DFT results

Crystal, System, Method, Remark, Result
"wz-AlN:Li,Ti with 4.17% Li and 8.33% Ti as percentages of all cation sites", "fully relaxed, single Al42Ti4Li2N48 SQS, single domain", DFT-PBEsol, not checked against measurements, stiffness tensor element c11 340 GPa; stiffness tensor element c12 132 GPa; stiffness tensor element c13 113 GPa; stiffness tensor element c33 297 GPa; stiffness tensor element c44 102 GPa
wurtzite GaN doped with 4.17% Gd on the cation sites, "fully relaxed, single Ga46Gd2N48 SQS, single domain", DFT-HSE06, not checked against measurements, stiffness tensor element c11 344 GPa; stiffness tensor element c12 131 GPa; stiffness tensor element c13 103 GPa; stiffness tensor element c33 367 GPa; stiffness tensor element c44 93 GPa
wurtzite GaN doped with 2.08% B on the cation sites, "fully relaxed, single Ga47BN48 SQS, single domain", DFT-PBEsol, not checked against measurements, stiffness tensor element c11 348 GPa; stiffness tensor element c12 129 GPa; stiffness tensor element c13 94 GPa; stiffness tensor element c33 387 GPa; stiffness tensor element c44 93 GPa
wurtzite GaN doped with 41.7% Er on the cation sites, "fully relaxed, single Ga28Er20N48 SQS, single domain", DFT (LDA), not checked against measurements, stiffness tensor element c11 230 GPa; stiffness tensor element c12 130 GPa; stiffness tensor element c13 125 GPa; stiffness tensor element c33 192 GPa; stiffness tensor element c44 60 GPa
wurtzite AlN doped with 50% Sc on the cation sites, "(0001) film, -1% biaxial strain, one Al24Sc24N48 SQS, single-domain", DFT-r2SCAN, not checked against measurements, stiffness tensor element c11 288 GPa; stiffness tensor element c12 159 GPa; stiffness tensor element c13 139 GPa; stiffness tensor element c33 150 GPa; stiffness tensor element c44 103 GPa
Ce-doped polar orthorhombic Hf0.5Zr0.5O2 (Pca2₁) with Ce on 6.25% of cation sites, "single-domain (001) epitaxial film at -2% in-plane biaxial strain, single Hf15Zr15Ce2O64 SQS, 1 ∥ long axis, 3 ∥ polarization defined relative to the fluorite phase", r2SCAN+rVV10, not checked against measurements, stiffness tensor element c11 447 GPa; stiffness tensor element c22 402 GPa; stiffness tensor element c33 416 GPa; stiffness tensor element c23 153 GPa; stiffness tensor element c13 144 GPa; stiffness tensor element c12 200 GPa
"wz-AlN:Zn,Ti with 16.7% Zn and 16.7% Ti as percentages of all cation sites", "(0001) film, 0% biaxial strain, one Al32Zn8Ti8N48 SQS, single-domain", DFT-PBEsol, not checked against measurements, stiffness tensor element c11 319 GPa; stiffness tensor element c12 140 GPa; stiffness tensor element c13 121 GPa; stiffness tensor element c33 274 GPa; stiffness tensor element c44 88 GPa
wurtzite AlN, "(0001) film at +2% biaxial strain, single domain", DFT-r2SCAN, not checked against measurements, stiffness tensor element c11 369 GPa; stiffness tensor element c12 108 GPa; stiffness tensor element c13 103 GPa; stiffness tensor element c33 325 GPa; stiffness tensor element c44 130 GPa